{"formula": "hydroxylated (1̄11) facet of m-HfO₂ bearing 2.3 terminal and 2.3 bridging OH groups plus 2.3 adsorbed H₂O per nm²", "case": "Si atom (in SiH3; bonded to 3 H, and to O of the surface) of the adsorbed product of the step O-H* + SiH3(NiPr2) → O-SiH3* + HNiPr2, surface concentration Γ = 0.76 nm⁻²", "xc": "PBEsol ΔSCF on r2SCAN+rVV10 geometries", "remark": "not checked against measurements; the product may have lower forms", "Si 2p3/2 core-level shift with respect to gaseous SiH₃(NiPr₂) (its Si bound to 3 H and N) [eV]": -0.39}
{"formula": "clean β-Si₃N₄(0001) surface", "case": "Si atom (in C8H19N2Si; bonded to H and 2 N, and to N of the surface) of reacted SiH2(NHtBu)2 (split into C8H19N2Si (on N and Si), H (on Si) and 2 × H (on N)), surface concentration Γ = 0.67 nm⁻²", "xc": "r2SCAN ΔSCF on r2SCAN+rVV10 geometries", "remark": "not checked against measurements; the surface is metastable, as it has a lower form; other products may be lower", "core-level Si 2p3/2 binding-energy shift (relative to Si bonded to 2 H and 2 N in gaseous SiH2(NHtBu)2) [eV]": 0.83, "initial-state part of the Si 2p3/2 shift (relative to Si bonded to 2 H and 2 N in gaseous SiH2(NHtBu)2) [eV]": 2.33, "final-state (screening) part of the Si 2p3/2 shift (relative to Si bonded to 2 H and 2 N in gaseous SiH2(NHtBu)2) [eV]": -1.50}